DFT results

crystal  space group  case  theory  remark  result
hydroxylated m-HfO$_{2}$($\bar{1}$11) with terminal and bridging OH coverages of 2.3 and 2.3 nm⁻²  -  C atom (bonded to O and 2 C, and to O of the surface) of intact adsorbed acetylacetone (enol), coverage 0.76 per nm²  PBEsol ΔSCF on r²SCAN+rVV10 geometries  its lab check passed, but had no case like this; at best metastable, as a reacted form is lower; a bond of the surface opens  carbon 1s ionisation energy referred to the adsorbate-free surface's vacuum level after calibration against a single measured line 292.82 eV
monoclinic GaInO$_{4}$Zn  P2/m  interstitial N atom, with its cations ordered, in the lowest form on its migration path  GGA-PBEsol  a rival form or path lies close; not checked against measurements  relaxation volume (charge state -1, electron reservoir at the VBM) 9.6 Å³; V$_{rel}$ (q = -1, E$_{F}$ = CBM) 6.3 Å³
disordered RuO2 layer on Ru(0001), with 3.8 OH per nm² (a model of ruthenium's native oxide) versus amorphous SiO2 with 4.1 OH per nm²  -  initial uptake of HfCl4 after the inhibitor bis(dimethylamino)dimethylsilane (100 Pa; a full layer wherever it stays), precursor at 10 Pa  transition-state theory on r²SCAN+rVV10 (no better than guessing on published processes)  this method missed its lab check on sticking probabilities; first steps on ideal surfaces, not a film's selectivity; one patch of a glass that a learned potential made; the limits are for a further step that takes 1 s or no time; the slab has a lower form; this approach missed its lab check on selectivity; uptake on SiO2 is rough; uptake on oxidised Ru is rough  lower limit of log10 of the uptake rate on oxidised Ru over that on SiO$_{2}$ at 250 °C -0.8; lower limit of log10 of the uptake rate on oxidised Ru over that on SiO$_{2}$ at 350 °C -3.1; upper limit of lg(R_Ru,ox/R_SiO$_{2}$) at T = 250 °C 0.2; upper limit of lg(R_Ru,ox/R_SiO$_{2}$) at T = 350 °C 0.7
initially bare GaAs(110), after adsorbing 11.8 Cl per nm²  -  1.35 nm² cell  HSE06//r²SCAN+rVV10  a rebuilt layer, which a real surface needn't reach; r2SCAN+rVV10 missed its lab check on level shifts  valence band edge of the slab, referenced to the vacuum level -6.53 eV; LUMO energy of the slab with respect to the vacuum level -5.08 eV
a-SiO$_{2}$ slab with 4.1 surface OH per nm²  -  reaction O-[C4H12NSi]* + HfCp2Cl2 → O-Hf(C5H5)2Cl* + [C4H12NSi]Cl (HfCp2Cl2 = dichlorobis(cyclopentadienyl)hafnium) at a full inhibitor layer of bis(dimethylamino)dimethylsilane (bound by SiMe2(NMe2)2 + H* → SiC4H12N* + C2H7N; 2.1 per nm²), less one molecule per cell,, 1.45 nm² cell, gas at 10 Pa  transition-state theory on optB88-vdW//r²SCAN+rVV10  not checked against measurements; a spectator ligand has slipped on or left its metal; one patch of a glass that a learned potential made; the reference layer relaxed to a lower form; the slab has a lower form; with estimated vibrations  log10 of the rate constant from the adsorbed state in s⁻¹ at 250 °C -15.5
S on Si sites of the (113) twin boundary in the C54 polymorph of TiSi$_{2}$  -  2.79 solute atoms per nm², with a the shortest axis and c the longest  PBEsol + Landauer transport  the same calculation in r2SCAN missed its lab check on pure metals' clean boundaries; the solute changed the boundary's structure; may not be converged  additional specific resistance due to the solute 0.5 fΩ m²; ASR (area-specific resistance) 2.15 fΩ m²; average probability of electron reflection 56.4 %; Landauer conductance per unit cross-sectional area 0.2616 ×10¹⁵ S/m²
isolated neutral Cs–Hg diatomic system  -  lowest electronic state found, spin-unrestricted  scalar-relativistic r²SCAN  -  twice the total spin projection (2S_z) at 0.9 Å 1; twice the total spin projection (2S_z) at 1 Å 1; twice the total spin projection (2S_z) at 1.1 Å 1; twice the total spin projection (2S_z) at 1.2 Å 1; twice the total spin projection (2S_z) at 1.3 Å 1; twice the total spin projection (2S_z) at 1.4 Å 1
RuCl2(CO)2* → RuCl(CO)2* + Cl* step on ruthenium/silicon-terminated CsCl-type RuSi(110)  -  -  rev-vdW-DF2  this method puts whole depositions too far uphill  ΔE$_{r}$ (each adsorbed species calculated separately) 0.21 eV
gas-phase dissociative electron attachment e⁻ + Ti(OMe)2 → Ti(OMe)⁻ + OCH3  -  -  r²SCAN-D4//ωB97X-D3(BJ)  not checked against measurements  0 K thermochemical limit for the reaction 4.27 eV
thermal ALD of Ru on Ru(0001) using Ru(Me-amd)2(CO)$_{2}$ and HCOOH  -  doses: 10 Pa for 2 s then 100 Pa for 10 s, with 5 s purges, Me-amd: N,N'-dimethylacetamidinate  a mean-field microkinetic model on rev-vdW-DF2 (worse than guessing on published processes)  this model missed its lab check; the model has no sink for the precursor's carbon, so any that stays limits growth; self-limited growth  net Ru growth per cycle at 400 °C 2.9 atoms/nm²
gaseous LaBr2(NH2)  -  name: amidodibromolanthanum  ωB97M-V//ωB97X-D3(BJ)  -  N 2p component of the MO emptied upon vertical ionization 86 %; La 5d component of the MO emptied upon vertical ionization 9 %; √⟨r²⟩ of the orbital emptied upon vertical ionization 1.3 Å
amorphous phase of In-Ga-Zn-O with 2:2:1 cation stoichiometry  -  O atom (bonded to 1 In, 1 Ga and 2 Zn at 1.97 to 2.20 Å), defect-free, quenched sample 4  HSE06 on r²SCAN geometries  such values missed their lab check; a learned potential made the glass  C_Q(¹⁷O) 1.85 MHz